{"compound": "Hf₂Si₂O₅N₂ in the amorphous state", "system": "reaction Hf-N + NH3 → Hf-NH2 + H-N of one molecule with one Hf-N bond, product state for one representative 2.33 Å Hf–N bond, attacked Hf initially coordinated by 6 O and 1 N, leaving N by 1 Si and 3 Hf at 90°, 101° and 114° to that bond", "method": "r2SCAN+rVV10", "remark": "a learned potential made the glass; other bonds change too", "net Bader charge of the hafnium atom under attack [e]": 2.60, "Bader charge on the leaving N atom [e]": -1.79, "Bader charge on the N atom of the molecule [e]": -1.39, "q_Bader(transferred H) [e]": 0.42}
{"compound": "HfAl₂O₅ in the amorphous state", "system": "reaction Hf-O + HF → Hf-F + H-O of one molecule with one Hf-O bond, at one 2.01 Å bond picked for a low transition state, with the attacked Hf bonded to 6 O, and the leaving O to 2 Al and 1 Hf at angles of 107° and 136° to the bond, in the product", "method": "r2SCAN+rVV10", "remark": "a learned potential made the glass; other bonds change too; the molecule falls apart with no barrier; the attacked bond doesn't fully break", "net Bader charge of the hafnium atom under attack [e]": 2.67, "Bader charge on the leaving O atom [e]": -1.50, "Bader charge on the F atom of the molecule [e]": -0.78, "q_Bader(transferred H) [e]": 0.68}
{"compound": "HfSiO₄ in the amorphous state", "system": "reaction Hf-O + HCl → Hf-Cl + H-O of one molecule with one Hf-O bond, at one 2.11 Å bond picked as typical, with the attacked Hf bonded to 6 O, and the leaving O to 1 Si and 2 Hf at angles of 92° and 135° to the bond, with the molecule beside it, before it reacts", "method": "r2SCAN+rVV10", "remark": "a learned potential made the glass", "net Bader charge of the hafnium atom under attack [e]": 2.69, "Bader charge on the leaving O atom [e]": -1.49, "Bader charge on the Cl atom of the molecule [e]": -0.43, "q_Bader(transferred H) [e]": 0.42}